K<sub>2</sub>NaCl<sub>3</sub> (P-3m1) (biaxial ε<sub>∥</sub> = +0.75%, (0001) plane) was studied in DFT (PBEsol), where its static dielectric constant equals 5.8.